Simulation summary

PET-MAD-S 1.6 (machine-learned potential) run on Ti2SiGe (Pmmm) finished: average volume per atom = 15.2 A^3/atom
PBEsol run on InCuO (Cmme), at 15 GPa finished: average volume per atom = 13.3 A^3/atom